First-principles data

Within hybrid DFT (HSE06), Sn on Hf's site next to interstitial O in monoclinic HfO2 (space group P21/c) (charge +1, spin 1/2, about C1 symmetry, nucleus: Hf with 8 O at 2.09 to 2.27 Å, 2.16 Å from the atom with the most spin) (remark: the isotropic part lacks core polarization) is found to have a Hf-177 isotropic HFCC of -16.4 MHz and a dipolar ¹⁷⁷Hf hyperfine coupling constant T (A∥ = a_iso + 2T) of -0.51 MHz.